Hf2TiO6 (P42/mnm), (001) surface, 18.7 Å film by HISS => calculated band gap 4.77 eV